Computed values

O (oxygen) [Cmcm], started as P-1 / HSE06+D3(BJ) (remark: doubtful: it relaxed to a cell whose proportions differ from the given one's by over 8%) / theoretical lowest direct band-gap energy E_dir 2.340 eV
Cd3ZnS3Te [P3m1], at 2 GPa / HSE06 / theoretical lowest direct band-gap energy E_dir 0.655 eV
PbGe3S2Te2 [R-3m] / HSE06 / theoretical lowest direct band-gap energy E_dir 0.744 eV
TiZr2S2Se4 [P3m1], at 0.5 GPa / SCAN / theoretical lowest direct band-gap energy E_dir 0.283 eV